* Pt3Al (space group #221): GGA-PBEsol density of states within about 0.4 eV of the Fermi level 0.578 states/eV per atom, shear modulus (Hill average) 107.2 GPa, Young's modulus (Hill average) 281.9 GPa, elastic constant C11 362.5 GPa, elastic constant C12 200.4 GPa, elastic constant C44 129.2 GPa
* Zr2Ru12Si7 (space group #174), sodium replacing zirconium (18-fold site), on 1 of 4 sublattice sites: r2SCAN+SOC (remark: doubtful: it includes the strain energy of another functional's geometry) substitution energy 3.21 eV